Calculated properties

| crystal | symmetry | case | functional | remark | result |
|---|---|---|---|---|---|
| O-site N in amorphous In-Zn mixed oxide ([In]:[Zn] = 1:1) | - | oxygen position formerly bound to zinc at 1.92, 1.96 and 2.04 Å and indium at 2.21 Å, Fermi level at the bottom of the conduction band, relative to half a molecule each of N$_{2}$ and O$_{2}$ | r²SCAN | a learned potential made the glass; not checked against measurements, and a related check on crystals missed; a single hole may be bound too weakly; one site in one model | formation energy (charge 0) 4.53 eV |
| Ge(GeH$_{3}$)(SiH$_{3}$)(OH)-GeH$_{3}$/H2O etch reaction (SiGe cluster model, Ge-Ge bond breaking, aqueous) | - | direct mechanism in pure water, no adduct, 3 extra explicit H2O | B3LYP-D4/C-PCM | this method missed its lab check; ωB97M-V's barriers for Ge and SiGe are far above those from measured etch rates | Gibbs energy rise at 25 °C (between the two points that set ωB97M-V's barrier) 150.1 kJ/mol |
| CH3CH(CH3)CH3 adsorbed on Mo/N-terminated β-Mo2N(001) | - | - | detailed balance with unit sticking on r2SCAN+rVV10//rev-vdW-DF2 | the same calculation in rev-vdW-DF2 missed its lab check on binding energies | log10 of the desorption rate constant in s⁻¹ (200 °C) 8.8; log10 of the desorption rate constant in s⁻¹ (300 °C) 9.9; log10 of the desorption rate constant in s⁻¹ (400 °C) 10.6 |
| monoclinic HfO2 | P21/c | interstitial Ir, net spin 0 μB at charge +1 and 1 μB at charge 0 | r²SCAN | one charge is never the lowest (negative U); this method missed its lab check | transition level above valence band (+1/0) 4.08 eV; transition level below conduction band (+1/0) 0.51 eV |
| amorphous Al$_{2}$O$_{3}$ with 7.2 OH per 100 Å² of surface | - | reaction [C2H3O2]* + Mo(CO)6 → [C2H3O2]Mo(CO)5* + CO at a full inhibitor layer of acetic acid (bound by AcOH + OH* → C2H3O2* + H2O; 5.4 per nm²), surface cell area 1.11 nm², p = 10 Pa | transition-state theory on ωB97M-V//r2SCAN+rVV10 | not checked against measurements; one patch of a glass that a learned potential made; the reference layer relaxed to a lower form; the slab has a lower form; with estimated vibrations | Arrhenius activation energy of the reaction from the adsorbed state (250 °C) 1.20 eV; log10 of the rate constant of the reaction from the adsorbed state in s⁻¹ (250 °C) 1.5; log10 of the reverse rate constant in s⁻¹ (250 °C) 7.3; log10 of the reaction probability per collision (250 °C) -9.9 |
| Pd4/W(110) | - | minimum-energy piled-up or vertical arrangement | r2SCAN+rVV10 | - | shortest Pd-Pd distance within the cluster 2.60 Å; shortest distance to a surface W atom 2.54 Å; net Bader charge on the cluster -1.58 e; net Hirshfeld spin moment on the cluster 0.0 μB; adhesion energy against the free cluster frozen in this shape (positive if bound) 11.50 eV |
| amorphous In-Ga-Zn oxide (In:Ga:Zn = 1:4:1) | - | Ga atom (bonded to 5 O; 3.43 Å from the defect) at an O vacancy holding two H (charge +2; as one H on metal and a hydroxyl; the missing O was bonded to 1 In and 2 Ga; nearest metals Ga at 1.6 Å, Ga at 2.0 Å, In at 2.6 Å, Ga at 3.2 Å and Ga at 3.3 Å) | r²SCAN | such values missed their lab check; a learned potential made the glass; the sign means little, as η is near 1 | quadrupole coupling C_Q of ⁷¹Ga -15.7 MHz; field-gradient asymmetry η 0.95 |
| La–Gd co-doped polar o-phase ZrO$_{2}$ (Pca2_1) with La on 3.12% and Gd on 3.12% of cation sites, compensated by vacancies on 1.56% of O sites | - | zero pressure, single Zr$_{30}$LaGdO$_{63}$ SQS realization, lowest switching path found with all atoms free to move independently, 32 f.u. | HSE06 on r2SCAN+rVV10 geometries | not checked against measurements | switching barrier 28.8 meV per formula unit |
| gas-phase reaction e + (TaF$_{5}$)2 → TaF$_{5}$ + TaF$_{5}$⁻ (dissociative attachment) | - | - | ωB97M-V//ωB97X-D3(BJ) | not checked against measurements | thermochemical threshold energy at 0 K 0.01 eV |
| gas-phase dissociative ionization e⁻ + RhCp(CO)(PF3) → Rh(CO)(PF3) + Cp⁺ + 2 e⁻ | - | - | ωB97M-V//ωB97X-D3(BJ) | not checked against measurements | thermochemical threshold energy at 0 K 12.10 eV |
| low quartz (silica) | - | N incorporated on the O sublattice neighboring P incorporated on the Si sublattice (N$_\text{O}$–P$_\text{Si}$), ground-state configuration in each charge state | HSE | the supercell may bias an open shell's anisotropy; not checked against measurements | transition level above the valence band top at a hydrostatic volume change of -1.5% (+1/0) 1.648 eV; transition level above the valence band top at a hydrostatic volume change of +1.5% (+1/0) 1.617 eV; transition level above the valence band top at -2% biaxial strain in the (001) plane (+1/0) 1.681 eV; transition level above the valence band top at +2% biaxial strain in the (001) plane (+1/0) 1.565 eV; transition level above the valence band top at -1% strain under uniaxial stress along [100] in the most favourable orientation (+1/0) 1.650 eV; transition level above the valence band top at +1% strain under uniaxial stress along [100] in the most favourable orientation (+1/0) 1.618 eV |
| elementary step SiF$_{2}$I* + * → SiFI* + F* on NiSi$_{2}$(111) with Si termination | - | - | rev-vdW-DF2 | not checked against measurements | reaction energy (each species adsorbed separately) 0.14 eV |
| B19 MoRh | - | no grain boundaries, completely diffuse surface scattering, orientation average | PBEsol + a Boltzmann size-effect model | not checked against measurements; its bulk resistivity comes from a calculation that missed its lab check; the lattice has imaginary phonons at 295 K in one or more functionals | square-wire resistivity at 295 K (5 nm wide) 24.1 μΩ cm; square-wire resistivity at 295 K (10 nm wide) 17.3 μΩ cm; square-wire resistivity at 295 K (20 nm wide) 13.8 μΩ cm; square-wire resistivity at 295 K (50 nm wide) 11.9 μΩ cm |
| platinum | Fm$\bar{3}$m, cubic | V substituting for Pt at an intrinsic stacking fault (ISF) on (111) | r²SCAN | - | magnetic moment of V (far from the fault) 0.84 μB |
| the 180° domain wall on (31-40) in wurtzite GaP | - | an IDB* with a kink every 3½ cells, whose step moves those kinks, at -3% biaxial strain across the polar axis | r2SCAN+rVV10 | this method missed its lab check | expansion across the wall 7 pm |
| reaction Ir(CO)(g) + e⁻ → Ir(g) + CO⁺(g) + 2e⁻ | - | - | B2GP-PLYP-D3(BJ)//ωB97X-D3(BJ) | not checked against measurements | thermochemical threshold energy at 0 K 16.95 eV |
| amorphous In-Zn oxide (In:Zn = 1:3) | - | Zn atom (bonded to 4 O; 2.56 Å from the defect) at interstitial H (charge -1; as a hydroxyl; nearest metals In at 2.4 Å, Zn at 2.5 Å, Zn at 2.6 Å, Zn at 2.8 Å and Zn at 2.9 Å) | LAK on r2SCAN geometries | such values missed their lab check; a learned potential made the glass; it may ionize in a larger cell; metals trap two of the electrons, and in HSE06 such forms are almost never as stable as charge +1; includes a lasting rearrangement of the glass | quadrupole coupling C_Q of ⁶⁷Zn 22.2 MHz |
| aluminum | Fm$\bar{3}$m, cubic | substitutional Mg dopant (Mg$_\text{Al}$) | LAK + defect scattering theory | - | residual resistivity in the dilute limit 0.474 μΩ cm per at.% |
| gaseous W(OMe) | - | name: methoxotungsten | ωB97M-V//ωB97X-D3(BJ) | a ground state's spin is unsure | ground-state spin multiplicity 4 |
| ZrI3 adsorbed on Si-terminated ZrSi2(021) (axes c < a < b) | - | - | detailed balance with unit sticking on r2SCAN+rVV10//rev-vdW-DF2 | the same calculation in rev-vdW-DF2 missed its lab check on binding energies | log10 of the desorption rate constant in s⁻¹ (200 °C) -23.0; log10 of the desorption rate constant in s⁻¹ (300 °C) -15.9; log10 of the desorption rate constant in s⁻¹ (400 °C) -10.9 |
| the reaction MoOCl3* → MoOCl2* + Cl* on Mo(111) | - | - | harmonic transition-state theory on optB88-vdW//rev-vdW-DF2 | the same calculation in rev-vdW-DF2 missed its lab check on barriers; it probably has a faster way to split; no saddle, as the path falls straight to the products; a reactant or product has no intact minimum; further bonds break past the saddle | log10 of the backward rate constant in s⁻¹ (300 °C, per site at unit coverages) 3.6 |
| rhombohedral aluminum fluoride | - | B incorporated on the Al sublattice (B$_\text{Al}$) | r2SCAN with HSE06 band edges + a polaron self-interaction correction | such peaks were too low in GaN | emission peak if radiative (electron capture at charge +1) 4.65 eV |
| Cu in place of one Si atom in the top plane of the Si-terminated MnP-type RhSi(011) surface | - | cell edges b₀ < a₀ < c₀ | rev-vdW-DF2 | - | height of Cu above the clean surface's top atoms 0.29 Å; displacement of Cu from the lattice site 0.30 Å; distance from Cu to the nearest Si 2.48 Å; distance from Cu to the nearest Rh 2.54 Å; Bader charge of Cu 0.10 e; largest displacement of a host atom 0.16 Å |
| gas-phase reaction AlMe2I → AlMeI + Me | - | - | r2SCAN-D4//PBE0-D3(BJ) | not checked against measurements | bond dissociation enthalpy at 298 K 313.0 kJ/mol |
| NH$_{2}$/NH-terminated β-Si$_{3}$N$_{4}$(0001) with 6.0 NH$_{2}$ nm⁻² and 6.0 NH nm⁻² | - | C atom (in C8H10O2Ru; bonded to 3 H and C; one of 2 alike) of the adsorbed product of the step Ru(dmbd)(CO)3 → Ru(dmbd)(CO)2* + CO (dmbd = 2,3-dimethylbutadiene), surface coverage 0.67 nm⁻² | HSE06 ΔSCF on r2SCAN+rVV10 geometries | its lab check passed, but had no case like this; the product may have lower forms | core-level C 1s binding energy (from the vacuum level of the adsorbate-free surface, calibrated to one measured line) 289.26 eV |
| gas-phase ion-pair formation e⁻ + WMe4 → WMe3⁺ + CH3⁻ + e⁻ | - | - | CCSD(T)//ωB97X-D3(BJ) | not checked against measurements; a ground state's spin is unsure | thermochemical threshold energy at 0 K 9.87 eV |
| monoclinic ZrO2 | P21/c | Li on Zr's site, net spin 1 μB at charge -2 and 0 μB at charge -3 | r²SCAN | one charge is never the lowest (negative U); the host also self-traps holes; such energies were too low in their lab check | vertical photoionization energy (hole release from charge -2) 1.86 eV |
| Ir(CH$_{2}$CHCH$_{2}$)$_{2}$* -> Ir(CH$_{2}$CHCH$_{2}$)(CH$_{2}$CCH$_{2}$)* + H* on IrSi(011) with Si termination, in the b < a < c setting | - | - | rev-vdW-DF2 | - | C-H distance in the transition state (breaking bond) 1.54 Å; magnitude of the transition state's imaginary frequency (rigid slab) 797 cm-1; net Bader charge on the adsorbate in the transition state -1.33 e; zero-point correction to the forward barrier -0.16 eV |
| amorphous indium gallium zinc oxide with an atomic ratio of In:Ga:Zn = 2:1:2 | - | Ga atom (bonded to 5 O; 3.61 Å from the defect) at interstitial H (charge -1; as H on metal; nearest metals Ga at 1.6 Å, Ga at 2.1 Å, Zn at 2.9 Å, Ga at 3.2 Å and Ga at 3.2 Å) | HSE06 on r2SCAN geometries | such values missed their lab check; a learned potential made the glass; usually not the lowest form at this charge; the sign means little, as η is near 1 | quadrupole coupling C_Q of ⁷¹Ga -12.4 MHz |
| amorphous Ta$_{2}$O$_{5}$ with 4.7 OH per 100 Å² of surface | - | reaction RuCp2 → Ru(C5H5)* + C5H5* (RuCp2 = bis(cyclopentadienyl)ruthenium), 1.27 nm² surface unit cell | r2SCAN+rVV10 | this method missed its lab check on barriers; one patch of a glass that a learned potential made; the saddle may be that of another motion; the slab has a lower form | activation barrier (from the adsorbed state) 2.51 eV; transition-state energy (relative to the separated reactants) 1.35 eV |
| Ir | Fm-3m | H trapped at a vacancy, vacancies in equilibrium, under 1 bar of H2, if no compound forms | r²SCAN | not checked against measurements | log10 of the solubility in H atoms per host atom (100 °C) -25.5; log10 of the solubility in H atoms per host atom (400 °C) -15.3; log10 of the solubility in H atoms per host atom (800 °C) -10.5 |
| InGaZnO$_{4}$ with an amorphous structure | - | O atom (bonded to 1 Ga and 3 Zn; to 1 Ga and 2 Zn without the defect; 3.57 Å from the defect) at an O vacancy holding one H (charge +1; as H on metal; the missing O was bonded to 1 In, 1 Ga and 2 Zn; nearest metals Ga at 1.9 Å, In at 2.3 Å, Zn at 2.6 Å, Zn at 3.1 Å and In at 3.6 Å) | r²SCAN | such values missed their lab check; a learned potential made the glass; includes a lasting rearrangement of the glass | quadrupole coupling C_Q of ¹⁷O 3.00 MHz; field-gradient asymmetry η 0.74 |